crystal, system, functional, remark, contribution of zirconium 5s atomic orbitals to the molecular orbital that loses an electron on vertical ionization [%], contribution of zirconium 4d atomic orbitals to the molecular orbital that loses an electron on vertical ionization [%], share of the vertical-ionization hole orbital not accounted for by the isolated atoms' occupied shells [%], r_rms of the orbital vacated on vertical ionisation [Å]
gaseous ZrH, name: zirconium monohydride, ωB97M-V//ωB97X-D3(BJ), a ground state's spin is unsure, 73, 22, 4, 2.0
gaseous Zr(OEt)2, name: diethoxozirconium, ωB97M-V//ωB97X-D3(BJ), a ground state's spin is unsure; spin-contaminated, 56, 37, 5, 1.8